Calculated properties

Crystal & Space group & Method & N(E$_F$) [per eV per atom] \\
\hline
CoNi$_2$Pt & Pmm2 & r²SCAN & 1.04 \\
La$_2$AuZnGe$_2$ & Pmm2 & r²SCAN & 0.53 \\
MoNi$_{14}$Rh & Amm2 & r²SCAN & 1.15 \\
Hf$_5$TaFe$_6$ & Cmmm & r²SCAN & 0.34 \\
Rh$_6$ZnP$_4$ & P$\bar{6}$m2 & r²SCAN & 0.39 \\
Ba$_3$Ag$_4$As$_4$ & Immm & r2SCAN+rVV10 & 0.12 \\
Ni$_5$InSi & P4/mmm & r²SCAN & 0.70 \\
Mn2TiSi & Fm-3m & r²SCAN & 0.64 \\
LaMoB3 & P21/m & r²SCAN & 0.34 \\
FeCo$_2$GaN & P4/mmm & r²SCAN & 0.38 \\
AuSn$_3$P$_2$ & I4/mmm & r²SCAN & 0.40 \\
V$_4$AlSn & P4/mmm & r²SCAN & 0.93 \\
Mg2Zn3Ge & R-3m & r²SCAN & 0.29 \\
WRuRhIr & Pmmm & r²SCAN & 0.40 \\
Y$_{12}$InGa$_6$ & Im$\bar{3}$ & r²SCAN & 0.67 \\
LiMgPdSb & F$\bar{4}$3m & r²SCAN & 0.097 \\